Computed values

Crystal  Space group  System  Theory  Result
Cd4STe3  R3m, no. 160  keeping the Hg4STe3 lattice  HSEsol  theoretical Eg 0.94 eV
MgCu2ZnO4  Pmm2, no. 25  Pmm2 configuration, 67% heteroatomic pairs  r2SCAN  unit cell dimension a 3.759 Å; unit cell dimension b 4.066 Å; unit-cell parameter c 5.630 Å; density 5.419 g/cm^3; mean nearest-neighbour distance 1.991 Å
La3Pb7  Cmmm, no. 65  -  PBEsol  theoretical Eg 0.00 eV
Ti2Ag3  Cmcm  -  PET-OMat-S (machine-learned potential)  lowest Γ-point phonon frequency excluding acoustic modes (imaginary reported as negative) 79.42 cm-1
MnPd4Pt  C2/m, no. 12  biaxial ε∥ = +2%, (001) plane  PBEsol+DMFT  largest long-lived d-shell local moment in the paramagnetic state 4.105 μ_B; largest instantaneous d-shell magnetic moment 4.181 μ_B
Ta2NbC3  Cmmm, no. 65  -  AM05  density of states N(E) averaged over approximately EF ± 0.4 eV 0.314 states/eV per atom
V5Cr4  I4/mmm, no. 139  -  SCAN  theoretical Eg 0.00 eV
SrVSbO6  P-1  P-1 order with 67% unlike pairs  PET-OMat-S (machine-learned potential)  transverse elastic wave velocity in the polycrystal 3.091 km s⁻¹; Debye temperature from elastic constants 420.8 K